DFT results

At the PBE0 level, the complex formed by substitutional Mg on the Hf site and substitutional Ta on the Hf site in orthorhombic hafnium oxide [Pca21, orthorhombic] (remark: the host may rearrange around Mg_Hf–Ta_Hf(+1); the host may rearrange around Mg_Hf(0)) shows an Eb (> 0 is attractive) for (Mg_Hf-Ta_Hf) (q = +1) from Mg_Hf (q = 0) + Ta_Hf (q = +1) of 0.67 eV.
According to HSE06, the complex formed by substitutional Hf on the Al site and substitutional Hf on the Al site in theta-alumina [C2/m, monoclinic] has an Eb (> 0 is attractive) for (Hf_Al-Hf_Al) (q = +2) from Hf_Al (q = +1) + Hf_Al (q = +1) of -0.40 eV, an Eb (> 0 is attractive) for (Hf_Al-Hf_Al) (q = +1) from Hf_Al (q = 0) + Hf_Al (q = +1) of 0.52 eV and an Eb (> 0 is attractive) for (Hf_Al-Hf_Al) (q = 0) from Hf_Al (q = 0) + Hf_Al (q = 0) of 0.95 eV.
At the HSE06 level, the complex formed by substitutional P on the Si site and a H interstitial in alpha-quartz silica (remark: P_Si–H_i(+2) is lower with its parts further apart) shows an Eb (> 0 is attractive) for (P_Si-H_i) (q = +2) from P_Si (q = +1) + H_i (q = +1) of -1.70 eV.
At the HSE06 level, B on Ga's site next to a vacancy of N in wurtzite GaN [P63mc] shows an Eb (> 0 is attractive) for EF at the VBM of 1.53 eV, an Eb (> 0 is attractive) for EF at midgap of 0.95 eV, an Eb (> 0 is attractive) for EF at the CBM of 0.84 eV and an Eb (> 0 is attractive) for neutral pair from neutral constituents of 0.84 eV.
According to PBE0, the complex formed by substitutional Nb on the Zr site and a H interstitial in monoclinic zirconia has an Eb (> 0 is attractive) for (Nb_Zr-H_i) (q = +2) from Nb_Zr (q = +1) + H_i (q = +1) of -0.11 eV, an Eb (> 0 is attractive) for (Nb_Zr-H_i) (q = +1) from Nb_Zr (q = 0) + H_i (q = +1) of 0.09 eV, an Eb (> 0 is attractive) for (Nb_Zr-H_i) (q = 0) from Nb_Zr (q = +1) + H_i (q = -1) of 0.68 eV, an Eb (> 0 is attractive) for (Nb_Zr-H_i) (q = -1) from Nb_Zr (q = 0) + H_i (q = -1) of 0.26 eV and an Eb (> 0 is attractive) for (Nb_Zr-H_i) (q = -2) from Nb_Zr (q = -1) + H_i (q = -1) of -0.06 eV.
According to r²SCAN, the complex formed by substitutional Al on the Ti site and substitutional Nb on the Ti site in rutile titanium dioxide [P42/mnm, tetragonal] (remark: sensitive to the host's soft mode) has an Eb (> 0 is attractive) for (Al_Ti-Nb_Ti) (q = 0) from Al_Ti (q = -1) + Nb_Ti (q = +1) of 0.02 eV.
At the HSE06 level, the complex formed by substitutional Ca on the Ga site and substitutional Fe on the Ga site in β-gallium oxide [C2/m, monoclinic] shows an Eb (> 0 is attractive) for (Ca_Ga-Fe_Ga) (q = +1) from Ca_Ga (q = 0) + Fe_Ga (q = +1) of 0.57 eV, an Eb (> 0 is attractive) for (Ca_Ga-Fe_Ga) (q = 0) from Ca_Ga (q = 0) + Fe_Ga (q = 0) of 0.60 eV and an Eb (> 0 is attractive) for (Ca_Ga-Fe_Ga) (q = -1) from Ca_Ga (q = -1) + Fe_Ga (q = 0) of 0.07 eV.
According to PBE0, the complex formed by substitutional W on the Hf site and substitutional Y on the Zr site in monoclinic HZO [Pc, monoclinic] (an ordered alloy) (remark: some electrons of W_Hf–Y_Zr(-7) may be the host's own; W_Hf–Y_Zr(-7) may not be converged; some electrons of W_Hf(-6) may be the host's own; W_Hf(-6) may not be converged; the host may rearrange around W_Hf(-6)) has an Eb (> 0 is attractive) for (W_Hf-Y_Zr) (q = -7) from W_Hf (q = -6) + Y_Zr (q = -1) of -0.37 eV.
According to r²SCAN, the complex formed by a substitutional C dopant and a substitutional Zn dopant in diamond cubic silicon has an Eb (> 0 is attractive) for (C_Si-Zn_Si) (q = 0) from C_Si (q = 0) + Zn_Si (q = 0) of 0.57 eV, an Eb (> 0 is attractive) for (C_Si-Zn_Si) (q = -1) from C_Si (q = 0) + Zn_Si (q = -1) of 0.59 eV and an Eb (> 0 is attractive) for (C_Si-Zn_Si) (q = -2) from C_Si (q = 0) + Zn_Si (q = -2) of 0.57 eV.
At the r²SCAN level, the complex formed by substitutional B on the Si site and a C antisite on the Si site in 4H-silicon carbide shows an Eb (> 0 is attractive) for (B_Si-C_Si) (q = -1) from B_Si (q = -1) + C_Si (q = 0) of -0.04 eV.
According to PBE0, the complex formed by substitutional Sn on the In site and substitutional Sn on the In site in monoclinic IGZO [P2/m, monoclinic] (an ordered alloy) has an Eb (> 0 is attractive) for (Sn_In-Sn_In) (q = +2) from Sn_In (q = +1) + Sn_In (q = +1) of -0.44 eV.
At the r²SCAN level, the complex formed by substitutional Al on the Si site and a Si antisite on the Hf site in zircon-type hafnium silicate (remark: Al_Si–Si_Hf can rearrange into a lower defect; the host may rearrange around Al_Si–Si_Hf(+2); the host may rearrange around Si_Hf(+2)) shows an Eb (> 0 is attractive) for (Al_Si-Si_Hf) (q = +2) from Al_Si (q = 0) + Si_Hf (q = +2) of 0.72 eV.